First-principles data

Crystal  Case  Theory  Remark  Quadrupole coupling C_Q of ¹⁷O [MHz]
amorphous InGaZnO4 of low density (5.24 g/cm³)  O atom (bonded to 1 In, 1 Ga and 2 Zn; 2.89 Å from the defect) at interstitial H (charge -1; as H on metal; nearest metals Zn at 1.7 Å, Zn at 1.8 Å, Zn at 2.9 Å, In at 3.0 Å and Ga at 3.6 Å)  LAK on r²SCAN geometries  such values missed their lab check; a learned potential made the glass; usually not the lowest form at this charge; includes a lasting rearrangement of the glass  -1.77